{"formula": "Ni", "sg": "Fm-3m", "xc": "LDA", "mean density of states in a window of roughly ±0.4 eV centred on E_F [states/eV per atom]": 1.518, "near-E_F spin polarization [%]": -61.91, "maximum site-projected spin moment [μ_B]": 0.616, "lab value": "ordered moment 0.6 μB (fcc, for Ni, 0 K, neutron diffraction)"}
{"formula": "Al2 As2 In2 P1 Sb1", "sg": "Pmm2, No. 25", "case": "1:1 superlattice", "xc": "LDA", "remark": "doubtful: the gap is so narrow that the bands may be inverted", "hole effective mass m_h* harmonically averaged over directions [m_0]": 0.314}